{"formula": "IrAl(110), Al/Ir-terminated: cyclo[C(CCH)CCHCHCH]* → cyclo[C(CC)CCHCHCH]* + H*", "xc": "r2SCAN+rVV10//rev-vdW-DF2", "remark": "not checked against measurements", "reaction energy E_rxn, non-interacting separate adsorbates [eV]": 0.30}
{"formula": "MgSiO₃ (amorphous)", "case": "reaction Si-O + NH3 → Si-NH2 + H-O of one molecule with one Si-O bond, for cleavage of one typical 1.61 Å bond between the Si under attack (bound to 4 O) and the departing O (bound to 1 Si and 3 Mg, at 82°, 99° and 113° to that bond)", "xc": "r2SCAN+rVV10", "remark": "barely checked against measurements; a learned potential made the glass; other bonds change too; probably about 0.2 eV too low, to judge by coupled cluster on molecules; the search is unsure in glasses with a metal; includes the molecule's move from another atom, where it may react more easily; the attacked bond doesn't fully break", "energy barrier relative to the most stable pre-reaction complex at the bond [eV]": 1.61}
{"formula": "decomposition HCN* → CH* + N* over MnP-structured RhSi (011), Si termination, axes b < a < c", "xc": "r2SCAN+rVV10//rev-vdW-DF2", "remark": "the same calculation in rev-vdW-DF2 missed its lab check", "forward activation barrier from the adsorbed reactant [eV]": 2.43, "TS energy vs. gas-phase reactant [eV]": 1.26}
{"formula": "an N dangling bond (backed by two Ga and one Al) near the interface of SiO2 on the polar faces of Al0.25Ga0.75N", "case": "1.1 Å into the Al0.25Ga0.75N from interface 2, the N face, (000-1), of Al0.25Ga0.75N against SiO2, Fermi level at the VBM of Al0.25Ga0.75N, against H2 molecules", "xc": "HISS", "remark": "one site in one model; not checked against measurements", "formation energy of the defect in charge state 0 relative to the same site passivated by hydrogen [eV]": 2.73, "formation energy of the defect in charge state -1 relative to the same site passivated by hydrogen [eV]": 4.93}
{"formula": "lone Au adatom at a step of Cu(100) whose edge runs along a close-packed row", "xc": "transition-state theory on r2SCAN+rVV10", "remark": "this method missed its lab check on barriers", "hop frequency per pathway along the bottom of the step at 25 °C [s⁻¹]": 5.8e+06, "hop frequency per pathway along the bottom of the step at 100 °C [s⁻¹]": 7.7e+07, "hop frequency per pathway along the bottom of the step at 250 °C [s⁻¹]": 1.5e+09, "hop frequency per pathway along the bottom of the step at 400 °C [s⁻¹]": 7.4e+09}
{"formula": "substitutional defect P_Se in an unsupported 2H-WSe₂ sheet one monolayer thick", "xc": "hybrid DFT (HSE06)", "remark": "a lower bound, as the guest's own compounds aren't counted; not checked against measurements", "ΔH_f of the neutral defect, W-rich, P referenced to black P [eV]": 0.60, "ΔH_f of the neutral defect, Se-rich, P referenced to black P [eV]": 1.58}
{"formula": "(benzene)(1,3-cyclohexadiene)ruthenium adsorbed on bare TiN(100)", "case": "undissociated, 0.86 molecules/nm²", "xc": "rev-vdW-DF2", "remark": "the same calculation in r2SCAN+rVV10 missed its lab check; partly dissociated, with a bond stretched by over 18%", "E_slab+ads − E_slab − E_ads,free [eV]": -0.84}
{"formula": "gas-phase negative ion formation via e⁻ + VOF → VF⁻ + O", "xc": "B2GP-PLYP-D3(BJ)//ωB97X-D3(BJ)", "remark": "not checked against measurements", "minimum energy thermochemically required for the reaction at 0 K [eV]": 5.73}
{"formula": "methylated amorphous SiO2 (a model of SiOCH), with 2.8 Si-CH3 and 1.4 OH per nm², carrying the product of C-H* + RuO4 → C-(RuO4·H)*", "case": "H2 adsorbed, 1.45 nm² supercell, gas pressure 10 Pa", "xc": "transition-state theory on rev-vdW-DF2//r2SCAN+rVV10", "remark": "not checked against measurements; one patch of a glass that a learned potential made; the slab may have a lower form", "lg θ_eq for molecular adsorption at 250 °C, with no reactions considered": -8.3}
{"formula": "T-phase (P42/nmc) Hf₀.₅Zr₀.₅O₂ (110) film with 6 layers of metal ions and vacuum on both sides", "case": "3.6 × 3.6 × 5.2 Å cell setting, Hf/Zr ordered in alternate layers, 2 excess O bound as peroxide per 26 Å² of each surface", "xc": "one-shot HSE06 on r2SCAN+rVV10 orbitals and geometries", "remark": "not checked against measurements; it may have no barrier to the lower form; only metastable; the k-mesh can miss a band edge", "χ (bulk CBM, two-surface average) [eV]": 4.26}
{"formula": "CH₂CHC adsorbate on IrSi(011) with Si termination, indexed with axes b < a < c", "xc": "r2SCAN+rVV10//rev-vdW-DF2", "remark": "the same calculation in rev-vdW-DF2 missed its lab check", "formation energy w.r.t. CH₄(g) + H₂(g) [eV]": 3.64}
{"formula": "GaF3(01-12) at its fivefold site", "case": "reaction Ga(CH3)2* + F* + CH4(g) → Ga(CH3)3* + HF(g) at a top Ga atom (originally bonded to 5 F), 2.01 nm² cell", "xc": "r2SCAN+rVV10", "remark": "not checked against measurements; a state may be metastable", "ΔE of ligand uptake [eV]": 2.20}
{"formula": "a-InGaZnO₄", "case": "O atom (neighbours Ga at 1.91 Å (which has 5 O), Zn at 2.11 Å (4 O), In at 2.12 Å (6 O), In at 2.44 Å (6 O)), defect-free, melt-quenched sample 7, broadened by 1 eV, energy scale aligned to the experimental peak of ZnO", "xc": "r2SCAN with half a core hole", "remark": "not checked against measurements; a learned potential made the glass", "cross section at the 1st of 2 maxima in the O K-edge NEXAFS spectrum [Mb]": 1.16, "O K-edge XAS intensity at the top of peak 2 of 2 (as a cross section) [Mb]": 0.32}
{"formula": "reaction AlCpI* → Al(Cp)* + I* on Al/Rh-terminated RhAl(110)", "xc": "harmonic transition-state theory on r2SCAN+rVV10//rev-vdW-DF2", "remark": "the same calculation in rev-vdW-DF2 missed its lab check on barriers; the barrier may be far too high, as the path may not begin at the reactant's lowest pose", "lg(k_fwd/s⁻¹) at 200 °C": 7.0, "lg(k_fwd/s⁻¹) at 300 °C": 8.3, "lg(k_fwd/s⁻¹) at 400 °C": 9.1, "log10(k_rev/s⁻¹) at 300 °C, per site at unit coverages": 1.7}
{"formula": "CH3CNC adsorbed on Rh(111)", "xc": "optB88-vdW//rev-vdW-DF2", "remark": "the same calculation in rev-vdW-DF2 missed its lab check", "E_form (ref. CH₄(g), NH₃(g), H₂(g)) [eV]": 3.75}
{"formula": "diamond-cubic germanium", "sg": "Fd3̄m, no. 227", "case": "Bᵢ center, at the energy minimum of the migration path", "xc": "hybrid DFT (HSE06)", "remark": "a rival form or path lies close; the same calculation in r2SCAN missed its lab check", "relaxation volume in charge state +1 with the Fermi level at the valence band maximum [Å³]": 18.2, "relaxation volume (charge state +1, electron reservoir at the CBM) [Å³]": 26.3}
{"formula": "isolated slab with 6 metal-atom layers built from bulk ferroelectric Pca21 ZrO₂ in the (100) orientation", "case": "polar axis along c, 1 HF adsorbed on each surface per 26 Å² cell", "xc": "one-shot HSE06 on r2SCAN+rVV10 orbitals and geometries", "remark": "this method missed its lab check; sensitive to the arrangement of H; the k-mesh can miss a band edge", "IE from the bulk valence band edge (two-face mean) [eV]": 8.74}
{"formula": "an extra Cu atom in amorphous Al3O3N", "case": "mean over cells' lowest sites", "xc": "HSE06 on r2SCAN geometries", "remark": "not checked against measurements; a learned potential made the glass; charge or spin leaves the guest in some cells", "E(+/2+) - E_VBM [eV]": 1.27}
{"formula": "gaseous OBr2", "case": "name: oxygen dibromide", "xc": "ωB97M-V//ωB97X-D3(BJ)", "remark": "not checked against measurements", "VIE [eV]": 10.20, "vertical EA [eV]": 1.43, "electron affinity (adiabatic) [eV]": 2.46}
{"formula": "organosilicate glass (SiCOH) with CH2 as a quarter of its bridges (modelled as Si32C16O48H32)", "case": "reaction Si-O + HF → Si-F + H-O of one molecule with one Si-O bond, mean over 3 typical bonds", "xc": "r2SCAN+rVV10", "remark": "this method missed its lab check on reaction energies; the glass is a bond-switching model", "ΔE_rxn (vs. free molecule + empty glass, negative = favourable) [eV]": 0.33}
{"formula": "isolated neutral S–Ti atom pair", "case": "collision treated classically, repulsive wall only, lowest state found, as a function of relative translational energy", "xc": "scalar-relativistic r2SCAN", "remark": "not checked against measurements", "MTCS at 100 eV [Å²]": 3.18, "MTCS at 300 eV [Å²]": 1.91, "MTCS at 1000 eV [Å²]": 0.885, "MTCS at 3000 eV [Å²]": 0.391}
{"formula": "gas-phase reaction YCl2(OtBu) → YCl2 + OtBu", "xc": "ωB97M(2)//PBE0-D3(BJ)", "remark": "not checked against measurements", "bond dissociation enthalpy (BDE) at 298 K [kJ/mol]": 498.6}
{"formula": "Si_Ni in NiSi₂(111) (Si termination, depth 3.8 Å)", "xc": "r2SCAN+rVV10 on rescaled rev-vdW-DF2 geometries", "remark": "the same calculation in rev-vdW-DF2 missed its lab check on pure metals", "incorporation energy of Si in place of Ni with respect to crystalline Si and ferromagnetic crystalline Ni [eV]": 3.48}
{"formula": "OH-covered Cu₂O(100) (5.6 bridging OH per nm²), a model for native Cu oxide", "case": "Hf(NO3)4 adsorbed, 1.43 nm² supercell, gas pressure 10 Pa", "xc": "transition-state theory on rev-vdW-DF2//r2SCAN+rVV10", "remark": "not checked against measurements", "lg θ_eq for molecular adsorption at 250 °C, with no reactions considered": -2.9}